1. β-Ga2O3 [C2/m], N on O's site next to S on O's site, in its lowest form at each charge: DD-r2SCAN (remark: not checked against measurements) lowest principal value of the elastic dipole (positive if it expands the crystal) (charge -1, Fermi level at the valence band top) 15.2 eV, middle principal value of the elastic dipole (positive if it expands the crystal) (charge -1, Fermi level at the valence band top) 17.0 eV, highest principal value of the elastic dipole (positive if it expands the crystal) (charge -1, Fermi level at the valence band top) 21.8 eV
2. diamond cubic Si [Fd-3m], In on Si's site next to Sb on Si's site, in its lowest form at each charge: DD-r2SCAN lowest principal value of the elastic dipole (positive if it expands the crystal) (charge 0) 12.9 eV, middle principal value of the elastic dipole (positive if it expands the crystal) (charge 0) 14.4 eV, highest principal value of the elastic dipole (positive if it expands the crystal) (charge 0) 14.4 eV
3. wurtzite aluminum nitride, complex of a Mg-for-Al substitution and a S-for-N substitution, most stable geometry for each charge state: DD-r2SCAN (remark: not checked against measurements) lowest principal value of the elastic dipole (positive if it expands the crystal) (charge 0) 18.4 eV, middle principal value of the elastic dipole (positive if it expands the crystal) (charge 0) 24.1 eV, highest principal value of the elastic dipole (positive if it expands the crystal) (charge 0) 24.1 eV
4. 4H-silicon carbide [No. 186], complex of a Ti-for-Si substitution and an interstitial H atom, most stable geometry for each charge state: DD-r2SCAN (remark: not checked against measurements) lowest principal value of the elastic dipole (positive if it expands the crystal) (charge +1, Fermi level at the valence band top) 6.1 eV, middle principal value of the elastic dipole (positive if it expands the crystal) (charge +1, Fermi level at the valence band top) 17.6 eV, highest principal value of the elastic dipole (positive if it expands the crystal) (charge +1, Fermi level at the valence band top) 17.9 eV
5. cubic yttrium oxide, complex of a N-for-O substitution and an O vacancy, in the lowest-energy configuration along its migration path: DFT (r2SCAN) (remark: a rival form or path lies close; not checked against measurements) lowest principal value of the elastic dipole (positive if it expands the crystal) (charge -1, Fermi level at the valence band top) 3.1 eV, middle principal value of the elastic dipole (positive if it expands the crystal) (charge -1, Fermi level at the valence band top) 4.5 eV, highest principal value of the elastic dipole (positive if it expands the crystal) (charge -1, Fermi level at the valence band top) 7.3 eV
6. α-quartz silica, complex of a Ge-for-Si substitution and an interstitial Cu atom, most stable geometry for each charge state: DFT (r2SCAN) (remark: the supercell may bias an open shell's anisotropy; not checked against measurements) lowest principal value of the elastic dipole (positive if it expands the crystal) (charge +2, Fermi level at the valence band top) -1.9 eV, middle principal value of the elastic dipole (positive if it expands the crystal) (charge +2, Fermi level at the valence band top) -0.6 eV, highest principal value of the elastic dipole (positive if it expands the crystal) (charge +2, Fermi level at the valence band top) 4.6 eV
7. HZO [No. 7], complex of a La-for-Zr substitution and a Ti-for-Hf substitution, alloy with ordered site occupancies, energetically preferred defect structure taken separately for each charge: DFT (r2SCAN) (remark: not checked against measurements) lowest principal value of the elastic dipole (positive if it expands the crystal) (charge -1, Fermi level at the valence band top) 9.8 eV, middle principal value of the elastic dipole (positive if it expands the crystal) (charge -1, Fermi level at the valence band top) 12.8 eV, highest principal value of the elastic dipole (positive if it expands the crystal) (charge -1, Fermi level at the valence band top) 18.2 eV
8. diamond (carbon), complex of a substitutional Mg dopant and a substitutional Sn dopant, most stable geometry for each charge state: DFT (r2SCAN) lowest principal value of the elastic dipole (positive if it expands the crystal) (charge -1, Fermi level at the valence band top) 28.5 eV, middle principal value of the elastic dipole (positive if it expands the crystal) (charge -1, Fermi level at the valence band top) 72.5 eV, highest principal value of the elastic dipole (positive if it expands the crystal) (charge -1, Fermi level at the valence band top) 106.0 eV